Computed values

[rev-vdW-DF2] SiCl2F adsorbed on Si-terminated HfSi(210) (axes b < c < a): closest Si(ads)–Hf(surf) contact = 2.62 Å, closest Cl(ads)–Hf(surf) contact = 2.63 Å, fluorine–silicon bond length in the adsorbate = 1.61 Å, longest Si–Cl bond in the adsorbed species = 2.31 Å